DFT results

bare Ru(0001) slab, reaction Ru(tmm)(CO)3 → Ru(tmm)(CO)2* + CO* (Ru(tmm)(CO)3 = tricarbonyl(trimethylenemethane)ruthenium) at a full inhibitor layer of 1,2,4-triazole (bound by triazole → C2H3N3*; 3.8 per nm²), less one molecule per cell,, 1.57 nm² supercell
functional: r2SCAN+rVV10
remark: not checked against measurements; the inhibitors move aside, over an unknown barrier
ΔE_rxn (separated reactants → adsorbed products): -2.21 eV

Si(100)-(2×1), with one H on each dimer atom, carrying the product of MoO2Br2 → MoOBr2(H)* + O* (with what it took from the surface in brackets), reaction MoHOBr2* + H2 → MoH2Br2(OH)*, 1.18 nm² supercell
functional: optB88-vdW//r2SCAN+rVV10
remark: not checked against measurements
ΔE_rxn (separated reactants → adsorbed products): 0.65 eV

LaF3 surface with (0001) orientation, ligand transfer F* + Sn(acac)2 → acac* + SnF(acac), which hands acac to a top La atom (originally bonded to 9 F), 1.33 nm² surface cell
functional: HSE06-D3(BJ)//r2SCAN+rVV10
remark: not checked against measurements; the ligand ends on another atom
ΔE_rxn (separated reactants → separated products): -0.38 eV
desorption energy of the gaseous reaction product: 0.94 eV

the reaction SiI3* → SiI2* + I* on Si-terminated TiSi(210) (axes b < c < a)
functional: r2SCAN+rVV10//rev-vdW-DF2
remark: not checked against measurements; an adsorbate has partly split; a bond is so stretched that an adsorbate may be little more than its pieces
ΔE_rxn (species adsorbed separately): -0.46 eV

CH3N(CH2)NH2* dissociation to CH2N(CH2)NH2* + H* at the (111) surface of iridium
functional: RPBE//rev-vdW-DF2
remark: not checked against measurements
ΔE_rxn (species adsorbed separately): -0.16 eV

Mo(C2H5)F2* → MoF2* + C2H5* on Mo(110)
functional: r2SCAN+rVV10//rev-vdW-DF2
remark: this method puts whole depositions too far uphill
ΔE_rxn (species adsorbed separately): -0.78 eV

hydroxylated m-ZrO2(-111) with 4.5 bridging OH/nm², reaction [C4H8O]H* + Hf(NMe2)4 → [C4H8O]Hf(NMe2)3* + HNMe2 (Hf(NMe2)4 = tetrakis(dimethylamido)hafnium) at a full inhibitor layer of butanal (bound by butanal + H* → C4H9O*; 3.0 per nm²), less one molecule per cell,, 1.33 nm² supercell
functional: ωB97M-V//r2SCAN+rVV10
remark: not checked against measurements; the separated products may be too high
ΔE_rxn (separated reactants → separated products): -1.29 eV

the reaction Al(CH3CH(CH2)CH3)Cl2* → Al(CH3CH(CH2)CH3)Cl* + Cl* on Al/Ir-terminated IrAl(110)
functional: r2SCAN+rVV10//rev-vdW-DF2
remark: this method puts whole depositions too far uphill
ΔE_rxn (species adsorbed separately): 0.12 eV